Computed values

Zn4Fe4Rh3RuO16 in C2/m by HSE06 -> ΔHf -1.43 eV per atom
Hf4N4Nb(001) surface in No. 87 by BEEF-vdW, on RPBE's structures -> adsorption energy ΔE_O calculated with the BEEF-vdW functional -2.51 eV
Cs2MnTe2 in Ibam by r2SCAN+rVV10 -> maximum local magnetic moment 4.33 μ_B, magnetisation μ0M 0.00 T, energy advantage of parallel spin alignment over the best alternative arrangement -95 meV per magnetic atom
ordered Ta0.5Nb0.5Te2 in No. 1 by r2SCAN+rVV10 -> shear modulus G 26 GPa, modulus of elasticity in tension 64 GPa
La3S2Te(10-13) surface in No. 164 by PBEsol -> E_vac − EF 2.78 eV
ScNi3 in Pm-3m by r2SCAN -> majority-minus-minority spin polarisation of the current -9 %, smallest unscreened plasma frequency for any polarisation direction 4.06 eV, ωp (maximum over directions) 4.06 eV, product of bulk resistivity and electron mean free path 12.6 10⁻¹⁶ Ω m², resistivity–mean free path product along the most favorable axis 12.6 10⁻¹⁶ Ω m², resistivity scaling figure of merit ρ0 × λ (worst axis) 12.6 10⁻¹⁶ Ω m²
Bi3S6Sc(10-11) surface in No. 148 by r2SCAN+rVV10 -> surface formation energy 0.48 J m⁻²
CuNiS2 in No. 36 by r2SCAN+rVV10 -> calculated bandgap 0.00 eV
As3CsHf2O12 in No. 167 by r2SCAN -> stabilisation energy of the self-trapped hole relative to the delocalised hole 0.887 eV, self-trapped hole level depth 2.42 eV
Au5GeO4 in No. 14 by HSE06 -> net magnetic moment μ 0.00 μB/atom
I6O18PtRb2 in No. 148 by r2SCAN -> D_calc 5.42 g/cm3, decomposition energy ΔEd (compound minus competing phases) -37 meV per atom, cohesive energy (E_coh) 3.03 eV per atom
Br3Gd2N in No. 2 by HSE06 -> calculated bandgap 4.27 eV
In7Se20Ta(010) surface in No. 1 by r2SCAN+rVV10 -> surface formation energy 0.15 J m⁻²
SrTl in No. 221 by r2SCAN+rVV10 -> elongation of the Wulff shape 1, flatness of the Wulff construction 1, percentage area of the main crystallographic form in the equilibrium habit 58 %, ⟨γ⟩_Wulff 0.692 J m⁻², ΔEf (5 nm particle) -0.352 eV per atom, Wulff crystal sphericity 0.96
AgBa2O4Sc in No. 123 by HSE06 -> calculated minimum direct band gap 3.30 eV, calculated electronic band gap Eg with SOC included 3.11 eV
antipovite (Cu5O10P2) by r2SCAN+U -> D_calc 4.76 g/cm3, decomposition energy ΔEd (compound minus competing phases) 10 meV per atom